Calculations on a top Ga atom (originally bonded to 5 F) carrying 1 CH3CN on GaF3(01-12) at its fivefold site (2.01 nm² cell) with r2SCAN+rVV10 yield a Bader partial charge on the gallium atom of 2.22 e, a total ligand charge from Bader analysis of 0.16 e, an outward displacement of the Ga atom of 0.22 angstrom, a shortest Ga-surface bond distance, d_min of 1.88 angstrom and a residual coordination number of the Ga atom to the surface of 5.
With r2SCAN+rVV10, we obtain for a top Ga atom (originally bonded to 3 N and 3 F) carrying 2 Br (the surface has 2 F fewer) on GaN(0001), with three F for every four top Ga atoms (1.40 nm² cell) (remark: a state may be metastable; the polar slab has an unscreened field) a Bader partial charge on the gallium atom of 1.75 e, a total ligand charge from Bader analysis of -0.95 e, an outward displacement of the Ga atom of -0.09 angstrom, a shortest Ga-surface bond distance, d_min of 1.93 angstrom and a residual coordination number of the Ga atom to the surface of 4.